Computed values

a-Si$_3$N$_4$ with NH$_2$ and NH surface densities of 4.3 and 4.3 nm⁻², those unreacted N-H bonds that were held in place (7 per cell) around the step N-H* + HfCl4 → N-HfCl3* + HCl, 1.2 nm² cell by finite-field PBEsol (remark: not checked against measurements; one small patch, and a learned potential made the glass; each bond is taken as a local mode) -> summed infrared intensity of their stretches (before the step, field normal to the surface) 96 km/mol